Computed values

When PbBi2S4 [Pnma] is calculated with revPBE+D3, the shear modulus (isotropic average) is 29.8 GPa, the E (polycrystalline average) is 76.3 GPa, the isotropic Poisson's ratio is 0.282, the elastic constant C11 is 94.1 GPa, the elastic constant C12 is 38.3 GPa and the elastic constant C13 is 36.5 GPa.